Calculated properties

spin-polarised G₀W₀@HSE06 run on Ti8O13 (titanium oxide) (space group R-3) finished: energy of the lowest unoccupied d state relative to the CBM (G0W0 on HSE06) = 0.00 eV
spin-polarised G₀W₀@HSE06 run on GaMnMgCuO4 (space group I-4), start: HSE06 finished: energy of the lowest unoccupied d state relative to the CBM (G0W0 on HSE06) = 3.69 eV
spin-polarised G₀W₀@HSE06 run on GaV2O6 (gallium vanadium oxide) (space group Cm) finished: energy of the lowest unoccupied d state relative to the CBM (G0W0 on HSE06) = 0.00 eV
spin-polarised G₀W₀@HSE06 run on K2NiN2H2 (space group C2/m), start: HSE06 finished: energy of the lowest unoccupied d state relative to the CBM (G0W0 on HSE06) = 0.00 eV
spin-polarised G₀W₀@HSE06 run on HgNi3XeO8 (space group R-3m), start: HSE06 finished: energy of the lowest unoccupied d state relative to the CBM (G0W0 on HSE06) = 1.99 eV